Calculated properties

With r²SCAN, we obtain for Sc6PdP2Se3 [C2/m, no. 12] a bulk elastic modulus of 90 GPa.
Calculations on NbNi4 [Imma, no. 74] with r²SCAN yield a lightness in the CIE L*a*b* color space of 85, a CIELAB a* of -2, a color parameter b* of 2 and a colour coordinate C* (CIELAB) of 2.
Calculations on Y2MnPt3Si4 [P-4m2, no. 115] with r²SCAN yield a heat of formation of -1.08 eV/atom.
Calculations on LaY2Cu4Ge4 [Immm, no. 71] with r²SCAN yield a Vzz(Cu) of -1.41 ×10²¹ V/m², a η of the EFG at Cu of 0.71, a Cu quadrupolar coupling magnitude of 7.48 MHz and a maximum copper nuclear quadrupole resonance (NQR) frequency of 4.04 MHz.
With r²SCAN, we obtain for AgTaO3 [R3c, no. 161] a Pugh's ratio B/G of 2.47, a longitudinal elastic wave velocity (vl) of 5.52 km/s, a transverse speed of sound of 2.83 km/s, a mean sound speed of 3.17 km/s, a Debye temperature TD of 411 K and an amorphous limit of the lattice thermal conductivity of 1.2 W/m·K.
Calculations on CsKSn2Sb2 [P3m1, no. 156] with r2SCAN+rVV10 shifted to the HSE06 gap yield a refractive index extrapolated to infinite wavelength of 3.23, an optical permittivity ε_opt of 10.4, a real part of the complex refractive index at 589 nm of 4.03, a static electronic birefringence of 0.391, a birefringence at 589 nm of 1.191 and a direct absorption onset at α = 1 μm⁻¹ of 1.00 eV.
Calculations on RbLiThSe3 [Cmcm, no. 63] with r2SCAN+rVV10 yield a volume per atom of 29.4 Å3/atom.
Calculations on Ag2VF8 [C2/m, no. 12] with r2SCAN+rVV10 yield a normalized volume derivative of the magnetic moment, (V/M)(dM/dV) of 0.08 and a bulk modulus B of 44.5 GPa.
Calculations on KMnNpTe3 [P21/m] with r2SCAN+rVV10 yield a me* of 3.10 mₑ.
With r²SCAN, we obtain for TaNiSi [Pnma, no. 62] an average Bader charge of Ta of 1.21 e, an average Bader charge of Ni of -0.67 e and an average Bader charge of Si of -0.55 e.
With r²SCAN, we obtain for Sr5Nb4O15 [P-3c1, no. 165] a modulus of elasticity in shear of 66.5 GPa, a modulus of elasticity in tension of 171 GPa, a Poisson ratio (ν) of 0.28, a crystal density of 5.45 g/cm³, a bulk modulus B of 130 GPa and an elastic anisotropy index Aᵁ of 0.39. Experiment gives Sr5Nb4O15 (phase not stated) a density of 5.49 g/cm³ (from XRD lattice parameters).
With r²SCAN, we obtain for Ir6GaAl5 [Cmmm, no. 65] (remark: metallic, and in good metals electrons carry most of the heat) a Pugh's ratio B/G of 2.21, a longitudinal elastic wave velocity (vl) of 5.38 km/s, a transverse speed of sound of 2.86 km/s, a mean sound speed of 3.19 km/s, a Debye temperature TD of 399 K and an amorphous limit of the lattice thermal conductivity of 1.1 W/m·K.
Calculations on OsC4O4Cl2 [C2/c, no. 15] with r2SCAN+rVV10 yield a me* of 2.50 mₑ.
With r2SCAN+U+rVV10, we obtain for FeICl5 [C2/c] a magnetic moment of 0.57 μ_B/atom.
Calculations on CoFeS2 [Aem2] with r2SCAN+rVV10 shifted to the HSE06 gap yield a computed absorption edge offset above Eg of 0.00 eV, a direct absorption onset at α = 10 μm⁻¹ of 1.92 eV, an absorption coefficient at 589 nm from direct transitions of 34 per μm and an ideal solar cell efficiency for a 0.5 μm thick absorber with direct absorption only of 24.9 %.
Calculations on K2LiGaBi2 [Ibam] with r2SCAN+rVV10 yield a dE_g/dP of -24.0 meV/GPa, a computed bandgap volume deformation potential αV of 0.50 eV, a computed hydrostatic deformation potential of the lowest direct gap (dE/d ln V) of 0.64 eV and a bulk modulus B of 21.0 GPa.
Calculations on PdNb3S6 [P6322, no. 182] with r²SCAN yield a number of electrons in occupied 4d states per Pd atom of 8.9, an occupied Pd 4d band center relative to the Fermi level of -3.29 eV, a number of electrons in occupied 4d states per Nb atom of 4.1, a number of electrons in occupied 3p states per S atom of 4.4 and an occupied S 3p band center relative to the Fermi level of -4.01 eV.
With r²SCAN, we obtain for V4P2N [Pbam, no. 55] a number of electrons in occupied 3d states per V atom of 3.9, an occupied V 3d band center relative to the Fermi level of -2.51 eV, a number of electrons in occupied 3p states per P atom of 3.6, an occupied P 3p band center relative to the Fermi level of -4.81 eV, a number of electrons in occupied 2p states per N atom of 4.1 and an occupied N 2p band center relative to the Fermi level of -6.41 eV.
Calculations on In2AlCrTe6 [C2/c, no. 15] with r2SCAN+rVV10 yield a splitting between the top valence band and the next same-spin band of 0.02 eV.
With r²SCAN, we obtain for La2Rh3GeSi4 [P-4m2, no. 115] a ρλ product along the least favorable axis of 61.1 ×10⁻¹⁶ Ω m².
With r²SCAN, we obtain for Zr2FeIr9 [P4/mmm, no. 123] a heat of formation of -0.55 eV/atom.
With r²SCAN, we obtain for Sr5In9 [R-3m, no. 166] an imaginary part of the interband dielectric function at 0.5 eV of 57, an imaginary part of the interband dielectric function at 0.75 eV of 53, an imaginary part of the interband dielectric function at 1 eV of 44, an imaginary part of the interband dielectric function at 1.25 eV of 30, an imaginary part of the interband dielectric function at 1.5 eV of 26 and an imaginary part of the interband dielectric function at 2 eV of 23.
Calculations on CaMnZnH6 [P63/mmc] with r²SCAN yield a conduction-band density-of-states effective mass of 8.6 mₑ, an effective density of states in the conduction band at 300 K of 6.3e+20 per cm³, an energy offset of the next same-spin conduction band of 0.00 eV, a valence-band hole effective mass of 0.98 mₑ, a density of states effective mass of holes of 0.93 mₑ and an effective density of states for holes at T = 300 K of 2.2e+19 per cm³.
With r²SCAN, we obtain for SrPd4In2Ga [R-3m, no. 166] a dNN(Pd–Ga) of 2.46 Å, a dNN(Pd–In) of 2.64 Å and a dNN(Sr–Pd) of 3.33 Å.